DFT (LDA) gives MoCr5Al2 in P-4m2 a calculated energy gap of 0.00 eV. DFT (r2SCAN) gives AlGaSe3 in Pmm2 (1 + 1 superlattice) an average electron effective mass of 0.22 m_0. DFT-PBEsol predicts that WPt4 in I4/m has an enthalpy of formation of -0.29 eV atom⁻¹. HSE06+D3(BJ) gives ordered Ta0.5Nb0.5S2 in P3m1 (2 + 2 superlattice) a DOS near E_F (about ±0.4 eV) of 0.433 states/eV per atom. DFT (r2SCAN) predicts that ZrCd6 in Fm-3m has a volume of 23.9 Å3/atom. MACE-MPA-0 (machine-learned potential) gives BaSrSe4Te2 in P21 (2 + 2 superlattice) an enthalpy of formation of -1.00 eV atom⁻¹. DFT (r2SCAN) predicts that CaGeN in P4/nmm has a DOS near E_F (about ±0.4 eV) of 0.158 states/eV per atom, a VRH shear modulus G of 56.71 GPa, an E_VRH of 140.4 GPa, an elastic stiffness c11 of 132.7 GPa, an elastic stiffness c12 of 62.70 GPa and an elastic stiffness c13 of 37.29 GPa. DFT-PBEsol predicts that Fe2CuCo2NiCdGa in P-4m2 (2 + 2 superlattice) has a volume of 12.1 Å3/atom. HISS gives cubic calcium metagermanate perovskite a hole eff. mass (directional harmonic avg.) of 0.911 m_0. r²SCANh gives ordered Sc0.5Al0.5N in Pmc21 a calculated energy gap of 2.84 eV. DFT-PBEsol predicts that Mg2YSi2 in I4/mmm has an enthalpy of formation of -0.40 eV atom⁻¹. WC gives TaNb2Mo3 in Cmmm (remark: doubtful: it includes the strain energy of another functional's geometry) an enthalpy of formation of -0.15 eV atom⁻¹. MACE-MPA-0+D3(BJ) (machine-learned potential) gives Hf2Fe3As2 in R3m an enthalpy of formation of -0.44 eV atom⁻¹. r²SCAN+D3(BJ) gives Ba2CuAgSb2 in P-6m2 (1 + 1 superlattice) (remark: doubtful: it includes the strain energy of another functional's geometry) an enthalpy of formation of -0.85 eV atom⁻¹. DFT (LDA) gives MgTiIrZn in F-43m a Hill-averaged Poisson ratio of 0.350, a polycrystalline longitudinal sound velocity of 4.916 km s⁻¹, a transverse sound velocity v_t of the polycrystalline aggregate of 2.359 km s⁻¹ and a Debye temperature from elastic constants of 324.2 K. DFT (r2SCAN) gives Sr2MgH6 in P-3m1 (remark: doubtful) a hole eff. mass (directional harmonic avg.) of 0.555 m_0.